Computed values

At the r2SCANh level, ScAlP2 (I-42d) shows a total magnetic moment per atom of 0.00 μ_B/atom.
At the DFT (r2SCAN) level, GdIr2 (P6_3/mmc) shows a total magnetic moment per atom of 2.35 μ_B/atom. In the lab, GdIr2 (MgCu2 type, Fd-3m) shows a saturation moment per atom of 2.3 μB (0 K).
According to DFT (r2SCAN), CaTcAsH (P4/nmm) (remark: the magnetic order is undecided) has a total magnetic moment per atom of 0.17 μ_B/atom.
At the r2SCAN+D4 level, LuAgOTe (P4bm) shows a total magnetic moment per atom of 0.00 μ_B/atom.
According to DFT (r2SCAN), VCrC2 (R-3m) has a total magnetic moment per atom of 0.00 μ_B/atom.
At the DFT (r2SCAN) level, ferroelectric LiTaO3 shows a total magnetic moment per atom of 0.00 μ_B/atom.
According to DFT (r2SCAN), α-Na2MgPb has a total magnetic moment per atom of 0.00 μ_B/atom.
At the hybrid DFT (HSE06) level, Ag2SrSiS4 (I-42m) shows a total magnetic moment per atom of 0.00 μ_B/atom.
At the DFT (PBE) level, RhBO3 (R-3c) shows a total magnetic moment per atom of 0.00 μ_B/atom.
At the DFT (r2SCAN) level, NaCuNb2S4 (P2/m) shows a total magnetic moment per atom of 0.00 μ_B/atom.
At the r2SCANh level, NaInO2 (R-3m) shows a total magnetic moment per atom of 0.00 μ_B/atom.
At the r2SCAN+rVV10 level, AgErSe2 (R-3m) (remark: 4f moments left out) shows a total magnetic moment per atom of 0.00 μ_B/atom.
At the DFT (r2SCAN) level, wurtzite-derived ZnTiN2 shows a total magnetic moment per atom of 0.00 μ_B/atom.
At the DFT (r2SCAN) level, MnPt(CN)2 (I-4m2) shows a total magnetic moment per atom of 0.00 μ_B/atom.
According to DFT (r2SCAN), RbK2FeO4 (Fmm2) has a total magnetic moment per atom of 0.00 μ_B/atom.
At the DFT (r2SCAN) level, BaSrBe4As4 (P4/mmm) shows a total magnetic moment per atom of 0.00 μ_B/atom.